{"compound": "monoclinic Si2CGe", "space_group": "Cm, monoclinic", "system": "biaxial ε_∥ = +2%, (010) plane", "method": "PBEsol", "remark": "doubtful: the k-mesh, or the interpolation on it, may be too coarse", "electronic density of states near the Fermi level (within about 0.2 eV) [states/eV per atom]": 0.167}
{"compound": "L12 TiPt3", "space_group": "Pm-3m, cubic", "system": "+2.4% biaxial strain parallel to (001), zero out-of-plane strain", "method": "MS2", "electronic density of states near the Fermi level (within about 0.2 eV) [states/eV per atom]": 0.345, "⟨v_F⟩ [10⁵ m/s]": 2.838}
{"compound": "orthorhombic BaSrNbPbO6", "space_group": "Pmmm, orthorhombic", "method": "r2SCAN", "electronic density of states near the Fermi level (within about 0.2 eV) [states/eV per atom]": 0.053}
{"compound": "MgZnSe2", "space_group": "P4/mmm", "method": "LDA", "remark": "doubtful", "electronic density of states near the Fermi level (within about 0.2 eV) [states/eV per atom]": 0.164}
{"compound": "hexagonal LaGa2", "space_group": "P6/mmm, hexagonal", "system": "in the LaCu2 lattice", "method": "rSCAN", "electronic density of states near the Fermi level (within about 0.2 eV) [states/eV per atom]": 0.560, "⟨v_F⟩ [10⁵ m/s]": 4.857}
{"compound": "tetragonal TaCuAl2", "space_group": "I4/mmm, tetragonal", "system": "shear strain of +1.12% between the [100] and [001] directions", "method": "PBE", "electronic density of states near the Fermi level (within about 0.2 eV) [states/eV per atom]": 1.095, "⟨v_F⟩ [10⁵ m/s]": 2.758, "strain energy per atom [meV per atom]": 0.408, "stress in shear [GPa]": 0.760}
{"compound": "fcc Cu", "method": "PBE+SOC", "electronic density of states near the Fermi level (within about 0.2 eV) [states/eV per atom]": 0.304, "⟨v_F⟩ [10⁵ m/s]": 10.88}
{"compound": "Ba3La2Bi3", "space_group": "P-4m2", "method": "PBE+D3(BJ)", "electronic density of states near the Fermi level (within about 0.2 eV) [states/eV per atom]": 1.223}
{"compound": "tetragonal LiSc", "space_group": "P4/mmm, tetragonal", "method": "LDA", "electronic density of states near the Fermi level (within about 0.2 eV) [states/eV per atom]": 1.323}
{"compound": "rhombohedral Nb5Al2C3", "space_group": "R-3m, rhombohedral", "method": "PBEsol", "electronic density of states near the Fermi level (within about 0.2 eV) [states/eV per atom]": 0.305}
{"compound": "monoclinic HfTiIr2Si4", "space_group": "Pm, monoclinic", "system": "biaxial ε_∥ = -1%, (001) plane", "method": "PBEsol", "electronic density of states near the Fermi level (within about 0.2 eV) [states/eV per atom]": 0.550, "strain energy per atom [meV per atom]": 2.476, "mean in-plane stress σ_∥ (positive = tensile) [GPa]": -2.716}
{"compound": "trigonal TaNbCN", "space_group": "P3m1, trigonal", "method": "SCAN", "electronic density of states near the Fermi level (within about 0.2 eV) [states/eV per atom]": 0.488, "⟨v_F⟩ [10⁵ m/s]": 3.947}
{"compound": "RhPt2", "space_group": "P-3m1", "method": "LDA", "electronic density of states near the Fermi level (within about 0.2 eV) [states/eV per atom]": 1.798, "⟨v_F⟩ [10⁵ m/s]": 3.747}
{"compound": "Bi2IrFeO6", "space_group": "P4mm", "method": "PBE", "electronic density of states near the Fermi level (within about 0.2 eV) [states/eV per atom]": 0.445, "spin polarization P close to the Fermi level [%]": -41.44, "largest local magnetic moment (spin contribution) [Bohr magnetons]": 3.668}
{"compound": "monoclinic AsSb3", "space_group": "Cm, monoclinic", "system": "biaxial ε_∥ = -0.5%, (100) plane", "method": "r2SCAN", "remark": "doubtful", "electronic density of states near the Fermi level (within about 0.2 eV) [states/eV per atom]": 0.064}
{"compound": "L12 Ni3Pt", "space_group": "Pm-3m", "method": "PBE", "electronic density of states near the Fermi level (within about 0.2 eV) [states/eV per atom]": 1.573, "spin polarization P close to the Fermi level [%]": -65.70, "largest local magnetic moment (spin contribution) [Bohr magnetons]": 0.723}